formula & functional & remark & result \\
\hline
adsorbed CH₃CH₂CH₃ on the Si-terminated (011) facet of IrSi (axes chosen so that b < a < c) & r²SCAN+rVV10//rev-vdW-DF2 & the same calculation in rev-vdW-DF2 missed its lab check & adsorption energy (negative if bound) -0.40 eV; formation energy (against CH4(g) and H2(g)) 1.11 eV \\
reaction SiF* → F* + Si* on Si/Ti-terminated Ti5Si3(0001) & r²SCAN+rVV10//rev-vdW-DF2 & the same calculation in rev-vdW-DF2 missed its lab check; run without spin, with rev-vdW-DF2's change with spin added; the program warned about an electronic state & activation barrier from the adsorbed reactant 0.27 eV \\